PbS, sheet by TPSS => ionization energy 4.4 eV
BN, sheet, +0.75% biaxial strain in its plane by DFT-PBEsol => ionization energy 5.9 eV
Sb4S3SeTe2, sheet, +2.4% uniaxial strain in its plane, at right angles to a shortest lattice vector by PBE+D3(BJ) (remark: doubtful) => ionization energy 5.1 eV
ordered MoS1.5Se0.5, nanosheet, +1% biaxial strain in its plane by HSE06@PBE (remark: doubtful) => ionization energy 5.7 eV
Ga3S2Te, nanosheet, +3% uniaxial strain in its plane, at right angles to a shortest lattice vector by DFT-PBEsol => ionization energy 5.6 eV
ordered Mo0.5W0.5S2, nanosheet by DFT-r2SCAN => ionization energy 6.0 eV
tungsten(IV) sulfide, nanosheet by SCAN => ionization energy 5.9 eV
Sc2Se2Te, nanosheet by DFT-PBEsol => ionization energy 5.6 eV
MoSe3TeW, nanosheet by DFT (LDA) (remark: doubtful) => ionization energy 5.6 eV
hafnium(IV) selenide, nanosheet by PBE+SOC => ionization energy 5.2 eV
MnBr2, sheet, on the lattice of FeBr2 by DFT-PBE => ionization energy 5.5 eV
HfS6SnZr, nanosheet, +2.4% biaxial strain in its plane by DFT-HSE06 => ionization energy 7.4 eV